compound & space group & system & method & remark & result \\
\hline
wurtzite GaN & P63mc & Re on Ga's site, charge +2, 2 unpaired electrons, no free-carrier scattering, 1e20 defects/cm³, averaged over directions & r²SCAN + T-matrix and Boltzmann transport & this method missed its lab check on dopants that give free carriers; the defect's scattering is probably a little low; leaves out scattering by the defect's spin or reorientation & lattice thermal conductivity at 200 K 126 W/(m K); lattice thermal conductivity at 400 K 72.4 W/(m K); lattice thermal conductivity at 600 K 54.0 W/(m K) \\
lone Hf adatom at a square-microfaceted A step on Os(0001) & - & - & transition-state theory on r²SCAN+rVV10 & this method missed its lab check on barriers & rate per path of hopping along the step's foot (25 °C) 0.041 s⁻¹; rate per path of hopping along the step's foot (100 °C) 24 s⁻¹; rate per path of hopping along the step's foot (250 °C) 35000 s⁻¹; rate per path of hopping along the step's foot (400 °C) 2e+06 s⁻¹ \\
reaction Ru(dmbd)(CO)3* → Ru(CH3C(CH)C(CH2)CH3)(CO)3* + H* on Ru(10-15) precovered with 5.9 O per nm² & - & 1.69 nm² cell, dmbd: 2,3-dimethylbutadiene & harmonic transition-state theory on r²SCAN+rVV10//rev-vdW-DF2 & the same calculation in rev-vdW-DF2 missed its lab check on clean surfaces' barriers; the search may have missed a lower arrangement of the layer; may be too fast, as any rise to the separated fragments isn't counted & log10 of the forward rate constant in s⁻¹ (200 °C) 1.0; log10 of the forward rate constant in s⁻¹ (300 °C) 3.2; log10 of the forward rate constant in s⁻¹ (400 °C) 4.7; log10 of the reaction probability per collision from the gas (300 °C, if the layer doesn't block it) 0.0 \\
the reactant complex of the gas-phase ligand exchange Ni(EtCp)2 + AlCl3 → Ni(EtCp)Cl + Al(EtCp)Cl2 & - & triplet & r²SCAN-D4//ωB97X-D3(BJ) & not checked against measurements & enthalpy at 298 K relative to the separated reactants -90.8 kJ/mol \\
F/Ir(100) (single adatom) & - & - & RPBE & not checked against measurements & adsorption energy from the free atom (negative if bound) -3.399 eV \\
clean In2O3(111) surface of the bixbyite phase & - & ligand transfer O* + SOF2 → O-SOF* + F*, which hands F to a top In atom (originally bonded to 5 O), A = 1.78 nm² per surface cell & RPBE//r²SCAN+rVV10 & not checked against measurements; a higher saddle may lie on the way; a ligand has nearly transferred in the adsorbed state & activation barrier (from the adsorbed state) 0.71 eV; overall barrier (largest rise from any state to a later one) 0.95 eV \\
dissociation of adsorbed CH3OH into adsorbed CH2OH and H on (CH3)3CN-precovered Mo(321) (3.0 (CH3)3CN per nm²) & - & lateral cell area: 1.67 nm² & rev-vdW-DF2 & the layer has a lower arrangement that the search missed; the layer rearranges into a higher form than its reference, and a lower one may exist; the search may have missed a lower arrangement of the layer & C-H distance in the transition state (breaking bond) 1.50 Å; magnitude of the transition state's imaginary frequency (rigid slab) 1094 cm-1; net Bader charge on the adsorbate in the transition state -0.42 e; zero-point correction to the forward barrier -0.19 eV \\
SnF4(001) surface & - & reaction Sn* + THF(g) → Sn(THF)* at a top Sn atom (originally bonded to 6 F), A = 1.65 nm² per surface cell & RPBE//r²SCAN+rVV10 & not checked against measurements & reaction energy of the ligand's uptake -0.77 eV \\
clean Ta(110) surface & - & etch step SF6(g) → F (on 2 Ta) + 4 F (each on 3 Ta) + SF (on 4 Ta) (SF6 breaking its S-F bond), A = 1.23 nm² per surface cell & transition-state theory on rev-vdW-DF2//r²SCAN+rVV10 & not checked against measurements & log10 of the rate of crossing the barrier in s⁻¹ (from the gas at 1 Torr, per free site, 250 °C) 4.6; log10 of the rate of crossing the barrier in s⁻¹ (from the gas at 1 Torr, per free site, 600 °C) 4.3 \\
H2 adsorbed on bare TiN(111), ending in Ti & - & coverage 1.08 per nm², reacted: split into 2 × H (on Ti), 1 H-H bond opened & RPBE & the same calculation in r2SCAN+rVV10 missed its lab check; the slab's magnetism is unchecked; other products may be lower & reactive adsorption energy from the gas (negative if exothermic) -2.30 eV \\
α-cristobalite SiO2(101) with a single-silanol surface concentration of 4.9 × 10¹⁴ cm⁻² & - & reaction Zn-O-H* + SiH(NMe2)3 → Zn-O-SiH(NMe2)2* + HNMe2 (next cycle's ligand exchange; following O-H* + ZnMe2 → O-ZnMe* + CH4 and then O-ZnMe* + H2O → O-Zn(OH)* + CH4; the grafted Zn is bonded to one O and one OH of the surface), lateral cell size 1.63 nm² & HSE06-D3(BJ)//r²SCAN+rVV10 with a ωB97M-V cluster correction & r2SCAN+rVV10 missed its lab check on barriers; a higher saddle may lie on the way; the barrier may be largely the molecule's release from another site; the by-product is still bonded; the reference surface relaxed to a lower form & reverse barrier (from the adsorbed products) 0.03 eV \\
diamond-cubic Ge & - & antimony-vacancy complex (SbGe–VGe), at the measured lattice, charge -2, spin 1/2, about Cs symmetry, nucleus: Ge with 4 Ge at 2.46 to 2.52 Å, 4.46 Å from the atom with the most spin, mean of 2 alike & r²SCAN on HSE06 geometries & probably depends on the cell's size & net spin on the atom (in its Voronoi cell) 0.014 electrons \\
the gas-phase dissociative electron attachment e⁻ + SnMe3(NSi2H6) → SnMe2(NSi2H6) + CH3⁻ & - & - & CCSD(T)//ωB97X-D3(BJ) & not checked against measurements & thermochemical threshold energy at 0 K 2.93 eV \\
non-crystalline InGaZnO4 formed by cooling at 3 kelvin per picosecond & - & In atom (bonded to 6 O; to 7 O without the defect; 3.11 Å from the defect) at an O vacancy (charge 0; the missing O was bonded to 2 In and 1 Ga; nearest metals In at 1.4 Å, In at 2.3 Å, Ga at 2.4 Å, In at 3.1 Å and Zn at 3.2 Å) & LAK on r²SCAN geometries & such values missed their lab check, which had only other elements; a learned potential made the glass; the sign means little, as η is near 1 & quadrupole coupling C_Q of ¹¹⁵In -161 MHz \\
a-InZnO (In:Zn = 5:1) & - & In atom (bonded to 5 O; to 6 O without the defect; 2.45 Å from the defect) at an O vacancy (charge +2; the missing O was bonded to 2 In and 1 Zn; nearest metals Zn at 2.3 Å, In at 2.3 Å, In at 2.5 Å, Zn at 3.0 Å and Zn at 3.1 Å) & r²SCAN & not checked against measurements; a learned potential made the glass; without the cell's charged background, about 0.2 eV higher per unit of positive charge; with the core hole its sign may differ & initial-state In 1s binding-energy shift (relative to its element's mean in the defect-free film) -0.13 eV; initial-state In 1s binding-energy shift (relative to the same atom without the defect) 0.56 eV \\
4H-SiC & P63mc & vanadium (V, which isn't a vacancy) on Si's site next to a vacancy of C, 4H polytype, charge +1, spin 1, on the hexagonal site of C and the hexagonal site of Si, about C3v symmetry, nucleus: C with 4 Si at 1.86 to 1.91 Å, 3.48 Å from the atom with the most spin, mean of 6 alike & HSE & - & principal ¹³C hyperfine value (smallest in size) 0.88 MHz; principal ¹³C hyperfine value (middle in size) 1.01 MHz; principal ¹³C hyperfine value (largest in size) 4.85 MHz; core-polarization part of the isotropic ¹³C hyperfine coupling -1.12 MHz \\
CH3N(CH)CHC(CH2)O* → CH3NCHC(CH2)O* + CH* on the Ni/Si-terminated NiSi(010) surface (b < a < c) & - & - & r²SCAN+rVV10//rev-vdW-DF2 & the same calculation in rev-vdW-DF2 missed its lab check & activation barrier from the adsorbed reactant 1.23 eV \\
Cu2O & Pn-3m & Ir on Cu's site & r²SCAN & - & Bader charge of the Ir atom (defect charge +2) 0.35 e; Bader charge of the Ir atom (defect charge 0) 0.10 e; Bader charge of the Ir atom (defect charge -1) -0.14 e \\
fluorinated bixbyite Y2O3(111) with 3.1 F/nm² & - & reaction Y(NMe2)* + 2 F* → Y vacancy + YF2(NMe2)(g) at a top Y atom (originally bonded to 3 O and 3 F), A = 1.94 nm² per surface cell & RPBE//r²SCAN+rVV10 & not checked against measurements & desorption energy of the etch product 4.90 eV \\
free-standing (010) nanosheet of β-Ga2O3 (C2/m) containing 10 layers of cations & - & indices referred to a 12.2 × 3.0 × 5.8 Å cell, 3 O adsorbed as peroxide per 69 Å² surface cell on each side & r²SCAN+rVV10 & not checked against measurements & mean bond length in cation layer 1 (counted from the surface, mean of both faces) 1.882 Å; mean bond length in cation layer 2 (counted from the surface, mean of both faces) 1.925 Å; mean bond length in cation layer 3 (counted from the surface, mean of both faces) 1.922 Å; mean bond length in cation layer 4 (counted from the surface, mean of both faces) 1.928 Å; mean bond length in cation layer 5 (counted from the surface, mean of both faces) 1.929 Å \\
rutile GeO2 & - & nitrogen-vacancy pair (NO–VO), charge 0, spin 1/2, about C2v symmetry, nucleus: O with 3 Ge at 1.87 to 1.93 Å, 3.99 Å from the atom with the most spin, mean of 4 alike & r²SCAN on HSE06 geometries & this charge is never the stable one; in a test radical the isotropic part was over 25% off the all-electron value & isotropic ¹⁷O hyperfine coupling a -23.7 MHz; axial ¹⁷O hyperfine coupling b (A∥ = a + 2b) -2.02 MHz \\
Ga on Hf's site near the interface of amorphous HfO2 on amorphous InGaZnO4 & - & 1.7 Å into the amorphous HfO2 from interface 2, at a site bonded to 6 O & TASK & one site in one model; shallow levels aren't counted & stable charge with the Fermi level at the VBM of amorphous InGaZnO4 1 e; stable charge with the Fermi level at the CBM of amorphous InGaZnO4 -1 e \\
a-GaZnO (Ga:Zn = 1:5) & - & 13 non-hydroxyl O atoms (those within 4 Å of the defect) at interstitial H (charge +1; as a hydroxyl; nearest metals Zn at 2.3 Å, Zn at 2.4 Å, Zn at 2.4 Å, Ga at 2.6 Å and Zn at 3.1 Å) & r²SCAN & not checked against measurements; a learned potential made the glass; includes a lasting rearrangement of the glass; without the cell's charged background, about 0.2 eV higher per unit of positive charge & mean initial-state O 1s binding-energy shift (relative to the same atoms without the defect) 0.21 eV \\
PtAl2 & Fm-3m & beryllium diffusing by the vacancy mechanism, substitutional on the Al site, paired with V_Al & optB86b-vdW on r²SCAN geometries & not checked against measurements & solute-vacancy binding energy (positive if they attract) 0.01 eV \\
Si(001)-2×1 with all other surface sites capped by H & - & band of the rock of GeH2 bonded to two Ge (mixed with the motion of the slab's own bonds; rock of GeH3 bonded to Ge; one mode per cell) at the reacting site after the step Ge2H6(g) → Ge2H5* + H* (at the two atoms of one dimer (bare Si and bare Ge)), A_cell = 2.4 nm² & GGA-PBEsol & not checked against measurements; the product may have lower forms; less sure, as it couples to atoms that were held & infrared intensity (per cell, field normal to the surface) 0.7 km/mol \\
thermal ALD, film: Ti5Si3, starting surface: Ti5Si3(0001), mixed Si/Ti termination, pulse sequence: Ti(C6H6)2, SiH2I2 & - & doses: 10 Pa for 2 s then 100 Pa for 10 s, with 5 s purges & a mean-field microkinetic model on RPBE//rev-vdW-DF2 (worse than guessing on published processes) & this model missed its lab check; growth from the precursor alone may be false; the model has no sink for the precursor's carbon, so any that stays limits growth; etching; that may be false, as this functional puts deposition too far uphill; etching may be this functional's error & net Si growth per cycle (200 °C) -0.094 atoms/nm²; net Ti growth per cycle (200 °C) -0.16 atoms/nm² \\
surface step Al(Me-amd)(CH3)2(ads) → Al(Me-amd)(CH3)(ads) + CH3(ads) on the Al/Ru termination of RuAl(110) & - & Me-amd: N,N'-dimethylacetamidinate & harmonic transition-state theory on rev-vdW-DF2 & this method missed its lab check on barriers & log10 of the forward rate constant in s⁻¹ (200 °C) 11.4; log10 of the forward rate constant in s⁻¹ (300 °C) 11.6; log10 of the forward rate constant in s⁻¹ (400 °C) 11.8; log10 of the backward rate constant in s⁻¹ (300 °C, per site at unit coverages) 6.8; log10 of the reaction probability per collision from the gas (300 °C) 0.0 \\
reaction AlH3(N(CH3)3)* → AlH3* + N(CH3)3* on Al-terminated Al3Ta(110) precovered with 5.7 I per nm² & - & lateral cell area: 1.4 nm² & optB88-vdW//rev-vdW-DF2 & the same calculation in rev-vdW-DF2 missed its lab check on clean surfaces' barriers; the surface itself rearranges; the layer rearranges into a higher form than its reference, and a lower one may exist; only an estimate, as no saddle converged; it binds differently on the clean surface & energy of the transition state less that on the clean surface, both relative to the gas 0.53 eV \\
gas-phase protolysis Pt(MeCp)(CH3)I2 + HI → Pt(MeCp)I3 + CH4 & - & - & PW6B95-D3(BJ)//ωB97X-D3(BJ) & the same calculation in ωB97M-V missed its lab check on transition metals' reaction enthalpies & reaction enthalpy at 298 K -93.9 kJ/mol \\
the aqueous oxidation of the Si-Ge bond of Si(GeH3)(SiH3)(OH)-GeH3 (a cluster model of SiGe) by peracetic acid & - & 3 further explicit waters, etchant at 1 mol/L, multistep oxidation & ωB97M-V/C-PCM//B3LYP-D4 & this method missed its lab check; the change with temperature is unreliable; ωB97M-V's barriers for Ge and SiGe are far above those from measured etch rates & log10 of the Eyring rate per bond in s⁻¹ (80 °C, 1 mol/L of etchant) -2.6 \\
HfSiO4 & I41/amd & Sc on Hf's site, charge 0, spin 1/2, about C1 symmetry, nucleus: Hf with 8 O at 2.07 to 2.30 Å, 2.16 Å from the atom with the most spin & r²SCAN on HSE06 geometries & a lower, rearranged state exists; the isotropic part lacks core polarization & isotropic ¹⁷⁷Hf hyperfine coupling a -14.8 MHz; axial ¹⁷⁷Hf hyperfine coupling b (A∥ = a + 2b) -0.58 MHz \\
orthorhombic antipolar HfO2 (space group No. 61, Pbca) containing strontium on 3.12% and tungsten on 3.12% of its cation sites & - & zero stress, one Hf30SrWO64 special quasirandom structure (SQS) & r²SCAN+rVV10 & - & effective coordination number of Sr 6.8; mean bond length of Sr 2.384 Å; effective coordination number of Hf 6.8; mean bond length of Hf 2.133 Å; effective coordination number of W 6.5; mean bond length of W 1.981 Å \\